Calculated properties

Q: What does DFT-LDA give for Y2Ni8GaAl (Cmmm, #65)?
A: The N(E) within ~0.4 eV of EF is 0.656 states/eV per atom.